Simulation summary

Calculations on the ligand transfer O* + CF4 → O-CF3* + F*, which hands F to a top Y atom (originally bonded to 5 O) on clean Y$_2$O$_3$(111) surface of the bixbyite phase (cell area 1.94 nm²) with r2SCAN+rVV10 (remark: not checked against measurements) yield an E$_{ads}$ of the reactant prior to reaction (more negative = stronger binding) of -0.42 eV. Calculations on the point defect Co$_\text{Ge}$ in rutile germania (charge -2, spin 3/2, about D2h symmetry, nucleus: O with 2 Ge at 1.81 Å and 1 Co at 2.01 Å, 2.01 Å from the atom with the most spin, mean of 4 alike) with HSE06 yield an isotropic part of the ¹⁷O hyperfine tensor of -17.8 MHz, an axial component of the ¹⁷O hyperfine tensor, (A∥ − A$_{iso}$)/2 of -2.70 MHz, a C$_Q$(¹⁷O) of -7.27 MHz, a η$_{EFG}$ of 0.80, a local spin population from Voronoi analysis of 0.040 electrons and a l = 0 projected spin population in the atom's PAW sphere of 0.006 electrons.